Calculated properties

According to transition-state theory on optB88-vdW//r2SCAN+rVV10, the reaction Ru(EtCp)2 → Ru(EtCp)* + EtCp* (Ru(EtCp)2 = bis(ethylcyclopentadienyl)ruthenium) at a full inhibitor layer of iodoethane (bound by EtI → C2H5* + I*; 2.7 per nm²) on bare copper(111) (lateral cell area 1.48 nm², under 10 Pa of gas) (remark: not checked against measurements; a surface atom is drawn up, over an unknown barrier; from a constrained structure, not a true saddle; with estimated vibrations) has a log k (base 10, k in s⁻¹) for the surface reaction from the adsorbed state at 250 °C of -12.7. At the optB88-vdW//r2SCAN+rVV10 level, tetrakis(dimethylamido)molybdenum adsorbed on a full inhibitor layer of aniline (bound by aniline → C6H6N* + ½ H2; 2.0 per nm²), less one molecule per cell, on bare tungsten(110) (1.48 nm² of surface per supercell) (remark: not checked against measurements) shows an adsorption energy for molecular (undissociated) adsorption, negative if favourable of -2.42 eV. According to RPBE, Si dangling bond with two Si and one O back bonds near the Si(001)/Al2O3 interface (0.6 Å into the Si from interface 2, the lower (001) face of Si against Al2O3, total charge 0, reaction: Si• + H2 → Si-H + H) (remark: one path at one site in one model; the released atom ends up bonded, not free; the same calculation in HSE06 missed its lab check) has a barrier for the forward reaction of 0.79 eV. According to r2SCAN+rVV10, the initially bare amorphous InGaZnO4 surface at an adsorbed HCl coverage of 0.9 nm⁻² (periodic surface cell, 1.16 nm² in area) (remark: from a provisional projection; one patch of a glass that a learned potential made) has an ICOHP(Cl-Zn), mean for added Cl bonded to 2 Zn of -1.65 eV and a mean chlorine–zinc bond order (ICOBI) for added chlorine bound to 2 Zn of 0.25. At the RPBE//rev-vdW-DF2 level, an adlayer of CN on the Al termination of Al3Ta(110) (slab area 1.4 × 10⁻¹⁴ cm² per cell) (remark: not checked against measurements) shows an average formation energy per adsorbate at a coverage of 0.7 nm⁻², relative to gas-phase CH4, NH3 and H2 of 2.85 eV. According to r2SCAN on HSE06 geometries, a vacancy of Ga in β-Ga2O3 (C2/m) (charge +1, spin 1, on the Ga site with 4 O at a mean 1.84 Å, about C1 symmetry, nucleus: Ga with 6 O at 1.91 to 2.17 Å, 4.48 Å from the atom with the most spin) (remark: a lower, rearranged state exists; the state is in doubt) has a C_Q(⁶⁹Ga) of 24.0 MHz and a site spin magnetisation (Voronoi-cell integration) of -0.001 electrons. At the rev-vdW-DF2 level, RuCp2 adsorbed on Ru(10-15) (remark: this method missed its lab check; some starts fell apart, so it may be short-lived) shows an E_ads (negative if bound) of -3.43 eV and a formation energy relative to Ru(s), CH4(g) and H2(g) of 8.54 eV. At the RPBE//rev-vdW-DF2 level, the reaction cyclo[CH2CH2CH2CH2CH2]* → cyclo[CH2CH2CH2CH2CH]* + H* on Si-terminated TiSi(210) (axes b < c < a) (remark: not checked against measurements) shows a ΔE_r (each adsorbed species calculated separately) of 0.74 eV. At the RPBE + transition-state theory with r2SCAN vibrations level, the Al-Mo compound Al8Mo3 (C2/m) (stoichiometric compound, cell setting with β = 101°) (remark: the same calculation in r2SCAN missed its lab check on diffusion in compounds; a lower path may exist) shows a diffusion activation energy Q of Al along [010] for net transport, not tracer diffusion, at 300 °C of 2.60 eV, a log10 of the mass-transport (non-tracer) diffusion coefficient of Al along the b axis in cm²/s at 100 °C of -36.5, a log10 of the mass-transport (non-tracer) diffusion coefficient of Al along the b axis in cm²/s at 300 °C of -24.3 and a log10 of the mass-transport (non-tracer) diffusion coefficient of Al along the b axis in cm²/s at 400 °C of -20.9. At the r2SCAN meta-GGA level, a Zn atom (bonded to 4 O; 3.43 Å from the defect) at an O vacancy holding two H (charge +2; as one H on metal and a hydroxyl; the missing O was bonded to 2 In, 1 Ga and 1 Zn; nearest metals Ga at 1.7 Å, In at 2.2 Å, Zn at 2.6 Å, In at 2.7 Å and Ga at 3.7 Å) in amorphous In-Ga-Zn oxide (In:Ga:Zn = 1:3:2) (remark: such values missed their lab check; a learned potential made the glass) shows a ⁶⁷Zn C_Q of 32.5 MHz and an electric-field-gradient (EFG) asymmetry η of 0.30. According to r2SCAN ΔSCF on r2SCAN+rVV10 geometries, a Cl atom (bonded to Zr, and to Mg of the surface; one of 4 alike) of intact adsorbed ZrCl4 on bare MgO(100) (coverage 0.71 per nm²) (remark: not checked against measurements; a bond of the surface opens) has a ΔE_B(Cl 2p3/2) relative to Zr-bonded Cl in ZrCl4 gas of -2.56 eV, an initial-state contribution to the chlorine 2p3/2 chemical shift from chlorine bonded to zirconium in ZrCl4 vapour of -1.67 eV and a screening term in ΔE_B(Cl 2p3/2) relative to Zr-bound Cl in ZrCl4(g) of -0.89 eV. At the RPBE level, chlorine at the [1-10] tilt Σ11 (113) symmetric coincidence-site-lattice grain boundary in FCC Ir (area per solute atom of 0.86 nm²) (remark: the same calculation in r2SCAN missed its lab check) shows an energy change on moving the solute from a substitutional site in bulk Ir to the most stable segregation site of -1.11 eV. According to HSE06 on r2SCAN geometries, a Ga atom (bonded to 4 O; 3.26 Å from the defect) at an O vacancy (charge +2; the missing O was bonded to 1 Ga and 2 Zn; nearest metals Ga at 2.3 Å, Zn at 2.9 Å, Ga at 2.9 Å, Zn at 2.9 Å and Ga at 3.3 Å) in non-crystalline Ga-Zn oxide of metal composition Ga:Zn = 5:1 (remark: such values missed their lab check; a learned potential made the glass; the sign means little, as η is near 1) has a ⁷¹Ga C_Q of -16.0 MHz. At the RPBE//rev-vdW-DF2 level, SiHOCH3 adsorbed on Si-terminated ZrSi2(021) (axes c < a < b) (remark: the same calculation in rev-vdW-DF2 missed its lab check) shows a formation energy referenced to gas-phase CH4, H2O, SiH4 and H2 of 0.62 eV. At the LAK on r2SCAN geometries level, an O atom (bonded to 2 In and 2 Zn; 3.22 Å from the defect) at an O vacancy holding one H (charge -1; as H on metal; the missing O was bonded to 1 Ga and 2 Zn; nearest metals Zn at 1.6 Å, Zn at 1.7 Å, Zn at 2.1 Å, Zn at 2.2 Å and Zn at 3.3 Å) in amorphous In-Ga-Zn oxide (In:Ga:Zn = 1:1:4) (remark: such values missed their lab check; a learned potential made the glass; it may ionize in a larger cell; metals trap two of the electrons, and in HSE06 such forms are almost never as stable as charge +1; includes a lasting rearrangement of the glass) shows a ¹⁷O QCC (C_Q) of -3.05 MHz. According to r2SCAN meta-GGA, a La monovacancy in hexagonal La2O3 (P-3m1) (total magnetic moment 1 μB for q = 0 and 0 μB for q = -1, metastable configuration at q = 0) (remark: the same atoms are lower as another defect; such values missed their lab check) has an accepting-mode phonon energy ħΩ for charge state 0, along the 0/-1 configuration coordinate of 14 meV, a reorganization energy in charge state -1, from the optimized geometry of charge state 0 of 0.46 eV, a Huang–Rhys factor on the q = -1 potential energy surface, starting from the q = 0 structure of 11, an accepting-mode phonon energy ħΩ for charge state -1, along the 0/-1 configuration coordinate of 25 meV and a PL FWHM (0 K, electron capture, initial charge 0) of 0.38 eV. According to r2SCAN meta-GGA, a free-standing 1.17 nm diameter [100] nanowire of RuAl (Pm-3m) (24 atoms per repeat, as Al12Ru12, 300 K, current along the wire) (remark: not checked against measurements; magnetic here, unlike the bulk, perhaps spuriously; functionals differ widely on its moments) has a G_ball of 13.9 G₀, a ballistic conductance per unit area of 1.01 ×10¹⁵ S/m², a specific ballistic conductance (G/A) divided by its bulk value of 0.794, a σ/σ_bulk (same constant τ) of 0.613 and a majority-spin fraction of the ballistic conductance of 45 %. At the ωB97M-V//ωB97X-D3(BJ) level, the gas-phase dissociative ionization e⁻ + CH2=CMeCOOMe → CH3OCO⁺ + CH3CCH2 + 2 e⁻ (parent molecule: methyl methacrylate) shows a thermodynamic threshold (T = 0 K) of 11.69 eV. At the detailed balance with unit sticking on RPBE//rev-vdW-DF2 level, NO(ads) on hex. MoSi2(10-11) (Si-term.) (remark: the same calculation in rev-vdW-DF2 missed its lab check on binding energies; some starts fell apart, so it may be short-lived) shows a log10 of the thermal desorption rate constant k_des in s⁻¹ at 200 °C of 1.2, a log10 of the thermal desorption rate constant k_des in s⁻¹ at 300 °C of 4.0 and a log10 of the thermal desorption rate constant k_des in s⁻¹ at 400 °C of 5.9. At the r2SCAN ΔSCF on r2SCAN+rVV10 geometries level, a C atom (in C4F6; bonded to 2 F and C, and to O of the surface) of reacted hexafluorobutadiene (inserted into a surface Si-O bond) on dried amorphous SiO2, with strained, exposed Si and 1.4 free OH per nm² (coverage 0.69 per nm²) (remark: its lab check passed, but had no case like this; one small patch, and a learned potential made the glass; the surface is metastable, as it has a lower form; other products may be lower) shows a BE(C 1s) relative to E_vac of the surface prior to adsorption (single-line experimental calibration) of 297.29 eV. At the scalar-relativistic MP2 level, a single gas-phase pair of neutral Kr and Hg atoms (spin-polarized (unrestricted), lowest state found) (remark: unlike r2SCAN's) shows a N↑ − N↓ at 0.6 Å separation of 0.00 and a N↑ − N↓ at 0.7 Å separation of 0.00. According to B2GP-PLYP-D3(BJ)//ωB97X-D3(BJ), the gas-phase dissociative electron attachment e⁻ + BH2(OMe) → BH(OMe)⁻ + H (remark: not checked against measurements) has a thermodynamic threshold (T = 0 K) of 4.38 eV. At the transition-state theory on r2SCAN+rVV10 (no better than guessing on published processes) level, the initial uptake of tetraisopropoxohafnium after the inhibitor bis(dimethylamino)dimethylsilane (100 Pa; a full layer wherever it stays) on Cu(111) (clean) vs. a-SiO2 (4.1 OH nm⁻²) (partial pressure of the precursor: 10 Pa) (remark: this method missed its lab check on sticking probabilities; first steps on ideal surfaces, not a film's selectivity; one patch of a glass that a learned potential made; the slab has a lower form; this approach missed its lab check on selectivity; uptake on Cu(111) may be too high; uptake on SiO2 may be too high) shows a log10 of the uptake rate ratio of Cu(111) to SiO2 at 150 °C of 6.7, a log10 of the uptake rate ratio of Cu(111) to SiO2 at 250 °C of 7.1 and a log10 of the uptake rate ratio of Cu(111) to SiO2 at 350 °C of 7.3. At the ωB97M-V//ωB97X-D3(BJ) level, the unimolecular dissociation pathway TaF4(NCO)⁻ → NCO⁻ + TaF4 in vacuum (remark: not checked against measurements) shows a dissociation energy D_0 of 2.56 eV. According to r2SCAN-D4//ωB97X-D3(BJ), the gas-phase DEA channel MoCl2(NH2) + e⁻ → MoCl2 + NH2⁻ (remark: not checked against measurements) has a thermodynamic threshold (T = 0 K) of 3.05 eV. According to rev-vdW-DF2//r2SCAN+rVV10, the reaction 1/2 F2(g) → F(surface) on F-covered diamond(100) at 2.0 F atoms/nm², starting from the clean (2×1) symmetric-dimer surface (periodic surface cell, 1.01 nm² in area) (remark: r2SCAN+rVV10 missed its lab check on metals; r2SCAN+rVV10's magnetism here may be an artefact) has an integral reaction energy at this coverage, averaged from zero coverage of -3.77 eV. At the DFT-LDA level, Sc-doped polar orthorhombic ZrO2 (Pca2₁) with Sc on 6.25% of cation sites and charge-compensating vacancies on 1.56% of O sites ((111) film, biaxial strain ε = 0%, one Zr30Sc2O63 quasirandom cell, lowest-lying unconstrained +P to −P path found, 32 f.u.) (remark: not checked against measurements; its saddle is one of uniform reversal) shows a ferroelectric switching energy barrier of 23.5 meV per formula unit. At the rev-vdW-DF2 level, the reaction CO* → C* + O* on Si-terminated C54-TiSi2(111) precovered with 13.2 Si per nm² (slab area 1.36 × 10⁻¹⁴ cm² per cell) (remark: this method missed its lab check on clean surfaces' barriers; the surface itself rearranges; the search may have missed a lower arrangement of the layer) shows a reaction barrier measured from the adsorbed reactant of 0.44 eV, a reverse barrier referenced to the products adsorbed separately of 1.79 eV and a saddle-point energy with respect to the gaseous reactant of -0.43 eV. At the harmonic transition-state theory on RPBE//rev-vdW-DF2 level, the reaction Rh(CH3C(O)CHC(CH2)O)* → Rh* + CH3C(O)CHC(CH2)O* on Rh(111) shows a 200 °C forward rate constant, log10(k/s⁻¹) of 4.7, a 300 °C forward rate constant, log10(k/s⁻¹) of 6.2, a 400 °C forward rate constant, log10(k/s⁻¹) of 7.2 and a log10(k_rev/s⁻¹) at 300 °C, per site at unit coverages of 9.6. According to DFT-LDA, wurtzite AlN with Ca on 8.33% of the cation sites and Ti on 8.33% of the cation sites ((0001) film at -3% biaxial strain, one quasi-random Al40Ca4Ti4N48 cell, single domain) (remark: not checked against measurements) has an elastic stiffness C11 of 367 GPa, an elastic stiffness C12 of 176 GPa, an elastic stiffness C13 of 130 GPa, an elastic stiffness C33 of 362 GPa and an elastic stiffness C44 of 81 GPa. According to HSE06 on r2SCAN+rVV10 geometries, polar orthorhombic (Pca21) Hf0.5Zr0.5O2 with Ce on 12.5% of the cation sites (stress-free, one quasi-random Hf14Zr14Ce4O64 cell, uniform polarization reversal through the tetragonal structure) (remark: not checked against measurements) has a ferroelectric switching energy barrier of 39.5 meV per formula unit. According to r2SCAN + T-matrix and Boltzmann transport, Si on the As site in c-AsB (defects of charge -1 at 1×10²⁰ cm⁻³, 300 K, single-mode relaxation time approximation, no scattering by free electrons or holes) (remark: this method missed its lab check on dopants that give free carriers) has a frequency up to which the spectral thermal conductivity integrates to 50% of κ_lat of 3.9 THz and a phonon mean free path ℓ at which the normalised accumulated κ is 50% of 380 nm.